Simulation summary

Compound, Case, Theory, Remark, ΔQ (+1/0) [amu^½ Å], Peak atomic displacement for the +1/0 charge-state pair [Å]
4H-carborundum, "(H_i–P_Si) defect complex, Si(h) site, total magnetization 1 μ_B (q = +1) and 0 μ_B (q = 0), metastable structure at q = 0", r2SCAN meta-GGA, one charge is never the lowest (negative U), 1.22, 0.19